Computed values

low-cristobalite SiO₂(101) with 4.9 single silanol groups per square nanometre, reaction O-Fe(C5H5)* + HCOOH → O-Fe(O2CH)* + CpH (co-reactant's ligand exchange; following O-H* + FeCp2 → O-Fe(C5H5)* + CpH; the grafted Fe is bonded to one O and one OH of the surface), periodic surface cell, 1.63 nm² | rev-vdW-DF2//r2SCAN+rVV10 (remark: not checked against measurements) | adsorption energy before reaction, E(adsorbed) − E(separated): -0.72 eV | reaction energy with both reactants and products at infinite separation: -0.14 eV | pre-desorption reaction energy, from separated reactants to adsorbed products: -0.87 eV | energy of desorption of the gaseous product: 0.73 eV